{"formula": "tetragonal copper gallium selenide", "sg": "P4̄m2, no. 115", "xc": "HSE06", "remark": "without LO-TO splitting", "highest optical phonon frequency at Γ [cm⁻¹]": 268, "experimental value": "CuGaSe2 (chalcopyrite, I-42d): highest zone-centre phonon 273 cm⁻¹ (single crystal, E mode, Raman)"}
{"formula": "Na2ZnSiTe4", "sg": "I-4", "xc": "PET-OMat-S (machine-learned potential)", "remark": "without LO-TO splitting", "highest optical phonon frequency at Γ [cm⁻¹]": 339}